* diamond cubic Si (space group Fd-3m), interstitial Re, charge -1, spin 1, about Td symmetry, nucleus: Si with 4 Si at 2.31 to 2.39 Å and 1 Re at 2.46 Å, 2.46 Å from the atom with the most spin, mean of 4 alike: DFT-HSE06 (remark: sensitive to the k-mesh; the isotropic part lacks core polarization) ²⁹Si Fermi contact term -8.34 MHz, b(²⁹Si) (A∥ = a + 2b) 4.65 MHz